Calculated properties

We ran r2SCAN+rVV10, harmonic on In2VTe4 (P-3m1, trigonal) and found that its min ω_opt(Γ) (r2SCAN, < 0 if imaginary) is 25 cm⁻¹, its largest vibrational wavenumber at the Brillouin-zone centre (r2SCAN, LO shift omitted) is 217 cm⁻¹, its lowest r2SCAN phonon frequency at zone-boundary points q = G/2 (negative if imaginary) is 12 cm⁻¹, its r2SCAN imaginary soft-mode frequency (most negative value, 0 if none) is 0 cm⁻¹, its maximum phonon frequency (r2SCAN) is 217 cm⁻¹ and its mode-averaged phonon frequency ω_avg from the r2SCAN meta-GGA is 119 cm⁻¹.
We ran RPBE on a (001) slab of PrRu2B (Pnma, orthorhombic) (remark: on (001), next to B, Pr and Ru) and found that its final-state energy EFS for N2 dissociation (adjacent fragments, RPBE) is -1.65 eV.
We ran r2SCAN on InRh2S4 (Fd-3m, cubic) and found that its theoretical density is 5.43 g/cm³, its energy above the lowest-energy combination of other phases is 54 meV atom⁻¹, its E_coh is 4.20 eV per atom and its electronic density of states at the Fermi level N(EF) is 0.50 per eV per atom.
We ran the study of a defect (r2SCAN+rVV10, against HSE06's band edges) on lithium in an interstitial position (Li_{i}) in InSiAs (Imm2, orthorhombic) and found that its E_form (mid-gap Fermi level, growth conditions favoring the defect) is 0.58 eV and its interstitial E_f at EF = Eg/2 (elemental chemical potential) is -0.34 eV.
When Ba3WN4 (Pbca, orthorhombic) is calculated with r2SCAN, the magnetic moment is 0.0 μ_B/atom.
When Ca13Nb3Si8O36 (P1, triclinic) is calculated with r2SCAN, the theoretical density is 3.41 g/cm³, the energy above the lowest-energy combination of other phases is 12 meV atom⁻¹ and the E_coh is 6.35 eV per atom.
When BaAl2Sb2O7 (R32, rhombohedral) is calculated with G0W0 with the Bethe-Salpeter equation (from r2SCAN) (remark: estimated for the indirect exciton, with the direct one at 4.97 eV), the calculated G0W0+BSE optical gap is 4.73 eV.
We ran r2SCAN on NiPt7N16 (R-3, rhombohedral) and found that its cell volume per atom is 9 Å^3/atom.
When a (101) slab of Sc2TaN3 (Pnma, orthorhombic) is calculated with r2SCAN+rVV10, the WF is 1.9 eV.
When FeTaSe3 (P21/m) is calculated with r2SCAN+rVV10, the cell volume per atom is 22 Å^3/atom.
When La2HgO4 (C2/m) is calculated with DD-RSH-CAM with spin-orbit coupling, the calculated Eg^dir − Eg (DD-RSH-CAM) is 0.21 eV.
When Rb2CdSiSe4 (I-42m, tetragonal) is calculated with r2SCAN, the magnetic moment is 0.0 μ_B/atom.